Simulation summary

We ran ωB97M-V//r²SCAN+rVV10 on the reaction O-H* + SiH4 → O-SiH3* + H2 (first ligand exchange) on amorphous SiO2 with 4.1 OH/nm² (A = 1.45 nm² per surface cell) (remark: r2SCAN+rVV10 missed its lab check on barriers; one patch of a glass that a learned potential made) and found that its transition-state energy relative to the adsorbed state is 1.82 eV, its ΔETS with reactants at infinite separation as reference is 1.45 eV, its reverse activation energy from the adsorbed products is 2.33 eV and its overall activation energy, largest rise from any state to a later one, with desorption included is 1.82 eV. We ran HSE06-D3(BJ)//r²SCAN+rVV10 with a CCSD(T) cluster correction on the reaction GeH3CH3(g) → GeH2CH3* + H* (dissociative adsorption) at the two atoms of one dimer (bare Si and bare Si) on 2×1-reconstructed Si(001), otherwise H-terminated (A = 2.36 nm² per surface cell) (remark: r2SCAN+rVV10 missed its lab check on barriers) and found that its transition-state energy relative to the adsorbed state is 0.38 eV, its ΔETS with reactants at infinite separation as reference is -0.07 eV and its reverse reaction barrier is 2.52 eV.